DFT results

formula, space group, method, width of hyperbolic range [eV], mean interband ε2 from 800 to 2500 nm
Pu2Br4F, R-3m, r2SCAN+U, 0.00, 0.13
NbTa3, P4/mmm, DFT (r2SCAN), 0.00, 7.3
TiRh4Ir, Cmmm, DFT (r2SCAN), 0.00, 80
Au5AgY6, Cmmm, DFT (r2SCAN), 0.00, 29
Hf2PdZn, P4/mmm, DFT (r2SCAN), 0.00, 34
CaIn, I4/mmm, DFT (r2SCAN), 0.00, 39
Ga3Cu2Mg3, Cmcm, DFT (r2SCAN), 0.00, 62
Al3InAu4Y2, P-4m2, DFT (r2SCAN), 0.00, 26
SrAuZn2Si, Imm2, DFT (r2SCAN), 0.00, 16
MgScY, I4mm, DFT (r2SCAN), 0.00, 32
La3CaS4, Cmmm, DFT (r2SCAN), 0.00, 9.8
NbTiZr, C2/m, DFT (r2SCAN), 0.00, 63
Ca4Au3Al, Pmm2, DFT (r2SCAN), 0.00, 32
Fe2Mn, Cmcm, DFT (r2SCAN), 0.00, 20
Au6La2Ca, P6/mmm, DFT (r2SCAN), 0.00, 28
Pt2Sc2La, I4/mmm, DFT (r2SCAN), 0.00, 33